{"formula": "the bcc W(110) / 7 atomic planes of Ta-terminated rock-salt TaN(111) / fcc Cu(111) junction", "case": "listed from the bottom up, matched at 10:9:12 surface cells, strained by up to 4.1%, each crystal's close-packed rows turned from the last one's by 0° then 29°", "xc": "r2SCAN meta-GGA", "remark": "an idealized interface; a lower structure may exist", "interlayer spacing between the lower W and the TaN [Å]": 2.37, "nearest-neighbor W-N distance (shortest) across the lower TaN/W interface [Å]": 3.71, "nearest-neighbor W-Ta distance (shortest) across the lower TaN/W interface [Å]": 2.74}
{"formula": "the fcc Cu(111) / 7 atomic planes of bcc W(110) / fcc Cu(111) junction", "case": "listed from the bottom up, matched at 9:7:9 surface cells, strained by up to 1.7%, each crystal's close-packed rows turned from the last one's by 7° then 7°, the two leads twinned", "xc": "r2SCAN meta-GGA", "remark": "an idealized interface", "interplanar spacing across the interface between W and the upper Cu [Å]": 2.24, "shortest W–Cu bond length at the upper W/Cu interface [Å]": 2.61}
{"formula": "fcc Cu(111)/bcc Mo(110)/fcc Cu(111) sandwich with 4 atomic layers of Mo", "case": "listed from the bottom up, matched at 10:8:10 surface cells, strained by up to 1.1%, each crystal's close-packed rows turned from the last one's by 6° then 6°, the two leads aligned", "xc": "r2SCAN meta-GGA", "remark": "an idealized interface", "interlayer spacing at the bottom Cu/Mo interface [Å]": 2.26, "minimum Cu-Mo distance between the bottom Cu layer and the Mo layer [Å]": 2.63}
{"formula": "fcc Cu(111) / Mo-terminated A15 Mo3Si(001) junction", "case": "listed from the bottom up, matched at 17:4 surface cells, strained by up to 1.9%, each crystal's close-packed rows turned from the last one's by 7°", "xc": "r2SCAN meta-GGA", "remark": "an idealized interface; a lower structure may exist", "interlayer separation at the Cu/Mo3Si interface, Cu underneath [Å]": 0.86, "nearest-neighbor Cu-Si separation between the lower Cu and the upper Mo3Si [Å]": 2.38, "nearest-neighbor Cu-Mo separation between the lower Cu and the upper Mo3Si [Å]": 2.57}
{"formula": "Ti-terminated rock-salt TiN(111) / Al-terminated θ-CuAl2(110) junction", "case": "listed from the bottom up, matched at 19:7 surface cells, strained by up to 1.4%, each crystal's close-packed rows turned from the last one's by 10°", "xc": "r2SCAN meta-GGA", "remark": "an idealized interface", "interlayer spacing (between the lower TiN and the upper CuAl2) [Å]": 2.22, "distance of closest approach between N atoms of TiN and Al atoms of the CuAl2 on top of it [Å]": 3.34, "distance of closest approach between N atoms of TiN and Cu atoms of the CuAl2 on top of it [Å]": 3.31, "distance of closest approach between Ti atoms of TiN and Al atoms of the CuAl2 on top of it [Å]": 2.57, "distance of closest approach between Ti atoms of TiN and Cu atoms of the CuAl2 on top of it [Å]": 2.53}
{"formula": "fcc Ir(111) / Ti-terminated C49 TiSi2(010) junction", "case": "listed from the bottom up, matched at 12:6 surface cells, strained by up to 2.1%, each crystal's close-packed rows turned from the last one's by 14°", "xc": "r2SCAN meta-GGA", "remark": "an idealized interface", "interlayer separation at the Ir/TiSi2 interface, Ir underneath [Å]": 2.14, "nearest-neighbor Ir-Si separation between the lower Ir and the upper TiSi2 [Å]": 2.37, "nearest-neighbor Ir-Ti separation between the lower Ir and the upper TiSi2 [Å]": 2.46}
{"formula": "stack with 7 ML of (110) BCC W between bottom and top (110) BCC Mo", "case": "listed from the bottom up, strained by up to 0.4%, close-packed rows parallel", "xc": "r2SCAN meta-GGA", "remark": "an idealized interface", "interplanar spacing across the interface between W and the upper Mo [Å]": 2.24, "shortest W–Mo bond length at the upper W/Mo interface [Å]": 2.74}
{"formula": "hcp Ru(0001) / 2 atomic planes of bcc Mo(110) / hcp Ru(0001) junction", "case": "listed from the bottom up, matched at 15:14:15 surface cells, strained by up to 1.8%, each crystal's close-packed rows turned from the last one's by 11° then 11°", "xc": "r2SCAN meta-GGA", "remark": "an idealized interface", "interplanar spacing across the interface between Mo and the upper Ru [Å]": 2.28, "shortest Mo–Ru bond length at the upper Mo/Ru interface [Å]": 2.45}
{"formula": "Al-terminated θ-CuAl2(110) / 7 atomic planes of N-terminated rock-salt TaN(111) / Al-terminated θ-CuAl2(110) junction", "case": "listed from the bottom up, matched at 3:7:3 surface cells, strained by up to 2.1%, each crystal's close-packed rows turned from the last one's by 17° then 17°", "xc": "r2SCAN meta-GGA", "remark": "an idealized interface", "interlayer distance between TaN and the upper CuAl2 [Å]": 1.61, "minimum N–Al separation across the TaN/upper CuAl2 interface [Å]": 1.91, "minimum N–Cu separation across the TaN/upper CuAl2 interface [Å]": 2.11, "minimum Ta–Al separation across the TaN/upper CuAl2 interface [Å]": 2.96, "minimum Ta–Cu separation across the TaN/upper CuAl2 interface [Å]": 3.11}
{"formula": "structure with 2 atomic layers of rocksalt TiN (001) sandwiched between hcp ruthenium (0001) leads", "case": "listed from the bottom up, matched at 16:11:16 surface cells, strained by up to 2.1%, each crystal's close-packed rows turned from the last one's by 4° then 4°", "xc": "r2SCAN meta-GGA", "remark": "an idealized interface", "TiN/upper Ru interfacial interlayer spacing [Å]": 2.28, "minimum N-Ru distance at the interface between the TiN and the upper Ru [Å]": 2.21, "minimum Ti-Ru distance at the interface between the TiN and the upper Ru [Å]": 2.41}
{"formula": "Si-terminated fluorite CoSi2(111) / 4 atomic planes of bcc Mo(110) / Si-terminated fluorite CoSi2(111) junction", "case": "listed from the bottom up, matched at 8:15:8 surface cells, strained by up to 3%, each crystal's close-packed rows turned from the last one's by 5° then 5°, the two leads aligned", "xc": "r2SCAN meta-GGA", "remark": "an idealized interface", "interlayer spacing (between the lower CoSi2 and the Mo) [Å]": 2.06, "closest Si–Mo contact between the molybdenum layer and the CoSi2 below it [Å]": 2.38, "closest Co–Mo contact between the molybdenum layer and the CoSi2 below it [Å]": 2.73}
{"formula": "L12 Al3Sc(111) / 6 atomic planes of rock-salt TiN(001) / L12 Al3Sc(111) junction", "case": "listed from the bottom up, matched at 3:10:3 surface cells, strained by up to 2.3%, close-packed rows parallel, the two leads aligned", "xc": "r2SCAN meta-GGA", "remark": "an idealized interface", "interlayer distance between TiN and the upper Al3Sc [Å]": 2.59, "minimum N–Al separation across the TiN/upper Al3Sc interface [Å]": 2.08, "minimum N–Sc separation across the TiN/upper Al3Sc interface [Å]": 2.35, "minimum Ti–Al separation across the TiN/upper Al3Sc interface [Å]": 2.81, "minimum Ti–Sc separation across the TiN/upper Al3Sc interface [Å]": 3.03}
{"formula": "fcc Ir(111)/NaCl-type TaC(001) (4 atomic layers)/fcc Ir(111) stack", "case": "listed from the bottom up, matched at 15:10:15 surface cells, strained by up to 2.4%, each crystal's close-packed rows turned from the last one's by 4° then 4°, the two leads aligned", "xc": "r2SCAN meta-GGA", "remark": "an idealized interface", "TaC/upper Ir interfacial interlayer spacing [Å]": 2.26, "minimum C-Ir distance at the interface between the TaC and the upper Ir [Å]": 2.17, "minimum Ta-Ir distance at the interface between the TaC and the upper Ir [Å]": 2.62}
{"formula": "CsCl-type RhAl(110) / Ti-terminated rock-salt TiN(111) (7 atomic planes) / CsCl-type RhAl(110) junction", "case": "listed from the bottom up, matched at 6:10:6 surface cells, strained by up to 1.7%, each crystal's close-packed rows turned from the last one's by 19° then 19°", "xc": "r2SCAN meta-GGA", "remark": "an idealized interface", "interlayer distance between the lower RhAl and TiN [Å]": 2.37, "closest Al-N approach between the lower RhAl and the TiN [Å]": 3.56, "closest Al-Ti approach between the lower RhAl and the TiN [Å]": 2.65, "closest Rh-N approach between the lower RhAl and the TiN [Å]": 3.54, "closest Rh-Ti approach between the lower RhAl and the TiN [Å]": 2.46}
{"formula": "bcc W(110) / one sheet of graphene / bcc W(110) junction", "case": "listed from the bottom up, matched at 8:11:8 surface cells, strained by up to 2%, each crystal's close-packed rows turned from the last one's by 11° then 11°, taking the sheet's zigzag rows", "xc": "r2SCAN+rVV10", "remark": "an idealized interface; a layer is distorted or partly rebuilt", "interlayer spacing (between the lower W and the graphene) [Å]": 2.61, "shortest W-C distance (between the lower W and the graphene) [Å]": 2.23}
{"formula": "MnP-type PtSi(010) / N-terminated rock-salt TiN(111) (7 atomic planes) / MnP-type PtSi(010) junction", "case": "listed from the bottom up, matched at 3:13:3 surface cells, strained by up to 2.8%, each crystal's close-packed rows turned from the last one's by 1° then 1°", "xc": "r2SCAN meta-GGA", "remark": "an idealized interface; a lower structure may exist", "interlayer distance between the lower PtSi and TiN [Å]": 1.79, "closest Si-N approach between the lower PtSi and the TiN [Å]": 1.72, "closest Si-Ti approach between the lower PtSi and the TiN [Å]": 2.68, "closest Pt-N approach between the lower PtSi and the TiN [Å]": 2.04, "closest Pt-Ti approach between the lower PtSi and the TiN [Å]": 3.03}
{"formula": "the C11b MoSi2(110) / 3 atomic planes of Ta-terminated rock-salt TaN(111) / C11b MoSi2(110) junction", "case": "listed from the bottom up, matched at 3:7:3 surface cells, strained by up to 3.3%, each crystal's close-packed rows turned from the last one's by 19° then 19°", "xc": "r2SCAN meta-GGA", "remark": "an idealized interface", "interlayer distance between the lower MoSi2 and TaN [Å]": 2.33, "closest Si-N approach between the lower MoSi2 and the TaN [Å]": 3.62, "closest Si-Ta approach between the lower MoSi2 and the TaN [Å]": 2.48, "closest Mo-N approach between the lower MoSi2 and the TaN [Å]": 3.81, "closest Mo-Ta approach between the lower MoSi2 and the TaN [Å]": 2.67}
{"formula": "L12 Al3Sc(111) / 4 atomic planes of hcp Ru(0001) / L12 Al3Sc(111) junction", "case": "listed from the bottom up, matched at 3:13:3 surface cells, strained by up to 1.8%, each crystal's close-packed rows turned from the last one's by 16° then 16°, the two leads aligned", "xc": "r2SCAN meta-GGA", "remark": "an idealized interface", "interlayer spacing (between the lower Al3Sc and the Ru) [Å]": 2.19, "closest Al–Ru contact between the ruthenium layer and the Al3Sc below it [Å]": 2.42, "closest Sc–Ru contact between the ruthenium layer and the Al3Sc below it [Å]": 2.46}
{"formula": "B20 CoSi(001) / 7 atomic planes of N-terminated rock-salt TaN(111) / B20 CoSi(001) junction", "case": "listed from the bottom up, matched at 5:12:5 surface cells, strained by up to 2.7%, each crystal's close-packed rows turned from the last one's by 7° then 7°", "xc": "r2SCAN meta-GGA", "remark": "an idealized interface; a layer is distorted or partly rebuilt; a lower structure may exist", "interlayer distance between the lower CoSi and TaN [Å]": 2.10, "closest Si-N approach between the lower CoSi and the TaN [Å]": 1.76, "closest Si-Ta approach between the lower CoSi and the TaN [Å]": 2.91, "closest Co-N approach between the lower CoSi and the TaN [Å]": 1.86, "closest Co-Ta approach between the lower CoSi and the TaN [Å]": 2.56}
{"formula": "the C40 TaSi2(0001) / 4 atomic planes of hcp Ru(0001) / C40 TaSi2(0001) junction", "case": "listed from the bottom up, matched at 1:3:1 surface cells, strained by up to 1.3%, close-packed rows parallel", "xc": "r2SCAN meta-GGA", "remark": "an idealized interface; a lower structure may exist", "interlayer spacing (between the lower TaSi2 and the Ru) [Å]": 2.07, "closest Si–Ru contact between the ruthenium layer and the TaSi2 below it [Å]": 2.47, "closest Ta–Ru contact between the ruthenium layer and the TaSi2 below it [Å]": 2.71}
{"formula": "fcc Ir(111) / D022 Al3Ti(112) junction", "case": "listed from the bottom up, matched at 13:3 surface cells, strained by up to 2.3%, each crystal's close-packed rows turned from the last one's by 21°", "xc": "r2SCAN meta-GGA", "remark": "an idealized interface", "interlayer separation at the Ir/Al3Ti interface, Ir underneath [Å]": 2.18, "nearest-neighbor Ir-Al separation between the lower Ir and the upper Al3Ti [Å]": 2.43, "nearest-neighbor Ir-Ti separation between the lower Ir and the upper Al3Ti [Å]": 2.39}
{"formula": "fcc Rh(111) / 4 atomic planes of Mo2N (fcc metal with ordered N in half of its octahedral holes)(001) / fcc Rh(111) junction", "case": "listed from the bottom up, matched at 15:5:15 surface cells, strained by up to 2.5%, each crystal's close-packed rows turned from the last one's by 4° then 4°, the two leads twinned", "xc": "r2SCAN meta-GGA", "remark": "an idealized interface", "Mo2N/upper Rh interfacial interlayer spacing [Å]": 2.29, "minimum N-Rh distance at the interface between the Mo2N and the upper Rh [Å]": 2.17, "minimum Mo-Rh distance at the interface between the Mo2N and the upper Rh [Å]": 2.44}
{"formula": "CsCl-type NiAl(110) / 4 atomic planes of hcp Ru(0001) / CsCl-type NiAl(110) junction", "case": "listed from the bottom up, matched at 7:13:7 surface cells, strained by up to 1.4%, close-packed rows parallel", "xc": "r2SCAN meta-GGA", "remark": "an idealized interface", "interlayer spacing (between the lower NiAl and the Ru) [Å]": 2.19, "closest Al–Ru contact between the ruthenium layer and the NiAl below it [Å]": 2.54, "closest Ni–Ru contact between the ruthenium layer and the NiAl below it [Å]": 2.55}
{"formula": "fcc Cu(111)/hcp Ti(0001)/fcc Cu(111) heterostructure with an Ti thickness of 4 atomic planes", "case": "listed from the bottom up, matched at 4:3:4 surface cells, strained by up to 0.4%, each crystal's close-packed rows turned from the last one's by 30° then 30°, the two leads twinned", "xc": "r2SCAN meta-GGA", "remark": "an idealized interface", "interplanar spacing across the interface between Ti and the upper Cu [Å]": 2.27, "shortest Ti–Cu bond length at the upper Ti/Cu interface [Å]": 2.49}